At the r2SCAN level, HfZrS [P-3m1] shows a mean atomic volume of 19.6 Å^3/atom.
According to r2SCAN+rVV10, TlScTe2 [P6_3/mmc] has a mean atomic volume of 31.5 Å^3/atom.